compound	system	method	remark	C_Q(¹¹⁵In) [MHz]
InGaZnO4 (amorphous, quench rate = 3 K/ps)	In atom (bonded to 5 O at 2.02 to 2.26 Å) (the lower in coupling of 2 such), pristine, quenched model 5	r2SCAN with semicore states	such values missed their lab check, which had only other elements; a learned potential made the glass; the sign means little, as η is near 1	-80